wurtzite InAs (space group P63mc), Si substituting for In, 1 in 18; SOGGA (remark: doubtful: it includes the strain energy of another functional's geometry); substitution energy 0.81 eV
Ru₃Sn₇ (space group Im-3m, No. 229), silicon-for-tin substitution (7-fold site), on 1 of 28 sublattice sites; GGA-PBEsol; substitution energy 0.06 eV
orthorhombic SrCuO₂, niobium-for-copper substitution, on 1 of 8 sublattice sites; r²SCAN; density of states within about 0.4 eV of the Fermi level 0.240 states/eV per atom
cubic calcium metasilicate perovskite (space group Pm-3m, No. 221), gold-for-calcium substitution, on 1 of 8 sublattice sites; LMBJ; net spin moment of the cell 1 μB; largest spin moment on one atom 0.557 μB
AgCu₆(11-20) surface (space group R-3, No. 148), 3.4 Å slab; HSE; density of states within about 0.2 eV of the Fermi level 0.214 states/eV per atom
Ti₂Pd₃ (space group C2/m, No. 12), silver-for-titanium substitution, on 1 of 12 sublattice sites; r²SCAN (remark: doubtful: it includes the strain energy of another functional's geometry); substitution energy 1.00 eV
LaRhP (space group I4₁md, No. 109), chlorine-for-phosphorus substitution, on 1 of 10 sublattice sites; HSE; density of states within about 0.4 eV of the Fermi level 0.387 states/eV per atom
Sr₂CaPt₄Ga₃ (space group P-4m2, No. 115); r2SCAN-L; density of states within about 0.4 eV of the Fermi level 0.489 states/eV per atom